Crystal; Case; Theory; Remark; Initial-state O 1s binding-energy shift (relative to its element's mean in the defect-free film) [eV]; Initial-state O 1s binding-energy shift (relative to the same atom without the defect) [eV]
amorphous oxide of In and Zn in the atomic ratio 1:1; "O atom (bonded to 4 In; to 3 In without the defect; 3.20 Å from the defect) at an O vacancy (charge +2; the missing O was bonded to 3 In and 1 Zn; nearest metals Zn at 1.8 Å, In at 2.5 Å, In at 2.7 Å, In at 2.7 Å and Zn at 3.0 Å)"; r2SCAN meta-GGA; "not checked against measurements; a learned potential made the glass; includes a lasting rearrangement of the glass; without the cell's charged background, about 0.2 eV higher per unit of positive charge; with the core hole its sign may differ"; 0.24; 0.48
amorphous oxide of In and Ga in the atomic ratio 3:1; "O atom (of a hydroxyl; neighbours In at 2.17 Å (which has 6 O), In at 2.20 Å (6 O); H at 0.972 Å; 0.97 Å from the defect) at interstitial H (charge -1; as a hydroxyl; nearest metals In at 2.4 Å, In at 2.6 Å, In at 2.8 Å, In at 2.8 Å and In at 3.5 Å)"; r2SCAN meta-GGA; "not checked against measurements; a learned potential made the glass; it may ionize in a larger cell; metals trap two of the electrons, and in HSE06 such forms are almost never as stable as charge +1; includes a lasting rearrangement of the glass; without the cell's charged background, about 0.2 eV higher per unit of positive charge; with the core hole its sign may differ"; 0.71; 0.64
a-InGaZnO4 model prepared by cooling at 3 K/ps; "O atom (bonded to 3 In and 1 Zn; 3.89 Å from the defect) at an O vacancy with one H 2.2 Å away (charge -1; as H on metal; the missing O was bonded to 2 Ga and 1 Zn; the metals nearest to the vacant site are Ga at 1.6 Å, Ga at 1.6 Å, Zn at 2.1 Å, Ga at 3.2 Å and Zn at 3.4 Å)"; r2SCAN meta-GGA; "not checked against measurements; a learned potential made the glass; metals trap two of the electrons, and in HSE06 such forms are almost never as stable as charge +1; without the cell's charged background, about 0.2 eV higher per unit of positive charge; with the core hole its sign may differ"; 0.29; -0.15
amorphous indium gallium zinc oxide with an atomic ratio of In:Ga:Zn = 1:4:1; "O atom (bonded to 1 In and 2 Ga; to 2 Ga without the defect; 3.13 Å from the defect) at an O vacancy holding one H (charge -1; as H on metal; the missing O was bonded to 3 Ga; nearest metals Ga at 1.5 Å, Ga at 2.1 Å, Ga at 2.4 Å, Ga at 3.7 Å and Ga at 3.8 Å)"; r2SCAN meta-GGA; "not checked against measurements; a learned potential made the glass; metals trap two of the electrons, and in HSE06 such forms are almost never as stable as charge +1; without the cell's charged background, about 0.2 eV higher per unit of positive charge; with the core hole its sign may differ"; -0.48; -0.36
amorphous oxide of In and Zn in the atomic ratio 1:2; "O atom (bonded to 1 In and 3 Zn; 3.12 Å from the defect) at an O vacancy holding two H (charge 0; as two H on metals; the missing O was bonded to 2 In and 2 Zn; nearest metals Zn at 1.9 Å, In at 2.4 Å, Zn at 2.6 Å, In at 2.8 Å and Zn at 3.0 Å)"; r2SCAN meta-GGA; "not checked against measurements; a learned potential made the glass; with the core hole its sign may differ"; -0.18; 0.17
amorphous oxide of In and Ga in the atomic ratio 1:1; "O atom (bonded to 1 In and 2 Ga; 2.65 Å from the defect) at an O vacancy holding one H (charge +1; as H on metal; the missing O was bonded to 3 In and 1 Ga; nearest metals Ga at 1.9 Å, In at 2.3 Å, In at 2.6 Å, In at 2.7 Å and Ga at 3.6 Å)"; r2SCAN meta-GGA; "not checked against measurements; a learned potential made the glass; without the cell's charged background, about 0.2 eV higher per unit of positive charge; with the core hole its sign may differ"; 0.69; 0.29
amorphous oxide of In and Ga in the atomic ratio 2:1; "O atom (bonded to 3 In and 1 Ga; 3.72 Å from the defect) at an O vacancy holding one H (charge +1; as H on metal; the missing O was bonded to 4 In; nearest metals In at 2.2 Å, In at 2.2 Å, In at 2.4 Å, In at 2.6 Å and In at 3.6 Å)"; r2SCAN meta-GGA; "not checked against measurements; a learned potential made the glass; without the cell's charged background, about 0.2 eV higher per unit of positive charge; with the core hole its sign may differ"; 0.41; 0.02
amorphous oxide of Ga and Zn in the atomic ratio 1:1; "O atom (bonded to 1 Ga and 2 Zn; 3.93 Å from the defect) at an O vacancy (charge +2; the missing O was bonded to 4 Zn; nearest metals Zn at 2.3 Å, Zn at 2.5 Å, Zn at 2.7 Å, Zn at 2.7 Å and Ga at 3.3 Å)"; r2SCAN meta-GGA; "not checked against measurements; a learned potential made the glass; without the cell's charged background, about 0.2 eV higher per unit of positive charge; with the core hole its sign may differ"; -0.39; 0.09